Computed values

Ru(0001), with a full layer of H in fcc hollows, C atom (in C3H7O; bonded to 3 H and C; one of 2 alike) of reacted acetone (turned into C3H7O (with H from the slab, on Ru)), coverage 0.99 per nm² / r2SCAN on r2SCAN+rVV10 geometries (remark: other products may be lower) / net Bader charge of the carbon atom in the ground state -0.04 e
silanol-terminated SiO$_{2}$ (α-cristobalite, (101) face) with 4.9 single ≡Si–OH sites per nm², C atom (in a molecule with no bond to the surface; bonded to 3 H and C; one of 2 alike) of intact adsorbed Hf(MeCp)2Me(OMe), coverage 0.61 per nm² / r2SCAN on r2SCAN+rVV10 geometries / net Bader charge of the carbon atom in the ground state -0.02 e / QTAIM charge of C in the presence of the core hole, including the hole's charge -1.10 e / core-hole-induced increase in the adsorbate's Bader electron count (overestimates CT) 0.05 / full span of initial-state C 1s XPS shifts within the set of like atoms (highest − lowest) 0.18 eV